First-principles data

According to r2SCAN-D4//ωB97X-D3(BJ), dissociative electron attachment to gas-phase CaCl yielding Cl⁻ and Ca (remark: not checked against measurements) has a thermochemical threshold energy at 0 K of 1.01 eV. At the ωB97M-V//ωB97X-D3(BJ) level, gas-phase CO⁺ formation via e⁻ + FeBr$_{2}$(CO) → FeBr$_{2}$ + CO⁺ + 2e⁻ (remark: not checked against measurements) shows a thermochemical threshold energy at 0 K of 14.71 eV.